Relaxed structures from a DFT study of the aqueous cleavage of the Ge-O bond of Ge(OH)3-OSiH3 (a cluster model of SiGe's oxide) by HF with H3O⁺; 3 further explicit waters, its parts already together

They can include metastable forms and fragments. Learned potentials proposed many of the starting structures.

The reactants' complex (1 F, 1 Ge, 16 H, 8 O and 1 Si atoms, charge +1, singlet), relaxed in B3LYP-D4 in a continuum of water:
27
pbc="F F F"
O -0.383 0.995 -1.159
Ge -1.344 -0.021 -0.03
O -2.273 -1.261 -0.856
O -0.17 -0.628 1.154
O -2.491 0.973 0.845
Si -2.594 2.518 1.435
F 3.087 1.537 0.702
O 2.098 0.267 -1.284
O 1.365 1.254 2.304
O -0.491 -3.047 -1.956
O 1.546 -2.084 -0.426
H -0.852 1.223 -1.98
H -1.682 -1.929 -1.29
H 0.49 -1.233 0.73
H -1.316 2.904 2.085
H -2.889 3.464 0.333
H -3.694 2.531 2.424
H 2.308 1.438 1.441
H 1.988 -0.707 -0.977
H 2.552 0.768 -0.535
H 1.146 0.623 -1.326
H 0.828 2.06 2.39
H 0.755 0.559 1.927
H -0.731 -3.98 -1.826
H -0.375 -2.949 -2.915
H 2.228 -2.734 -0.192
H 0.896 -2.539 -1.02

An intermediate (1 F, 1 Ge, 16 H, 8 O and 1 Si atoms, charge +1, singlet), relaxed in B3LYP-D4 in a continuum of water:
27
pbc="F F F"
O -1.249 0.804 0.638
Ge -1.303 -0.03 -1.012
O -0.792 -1.743 -1.024
O -1.558 0.988 -2.44
O 0.613 0.451 -1.262
Si 1.304 1.5 -2.411
F -3.06 -0.414 -0.749
O 0.822 2.081 1.361
O 0.43 -2.262 1.421
O -1.523 -0.757 2.573
O 2.09 -0.277 0.672
H -0.408 1.36 0.899
H -1.574 -2.321 -1.029
H -2.498 1.049 -2.68
H 0.725 2.848 -2.265
H 1.088 0.948 -3.761
H 2.741 1.505 -2.064
H 0.753 2.349 2.291
H 1.485 1.358 1.337
H -2.377 -1.215 2.611
H 1.247 0.114 -0.513
H 0.692 -3.176 1.611
H 0.023 -2.268 0.524
H -0.857 -1.44 2.307
H -1.447 0.163 1.456
H 2.998 -0.541 0.459
H 1.635 -1.075 1.049
